DFT results

Hf2ZrWC4 (C2/m), (010) surface, 8.0 Å film | PET-MAD-S 1.6 (machine-learned potential) | γ_surf 3.3 J/m^2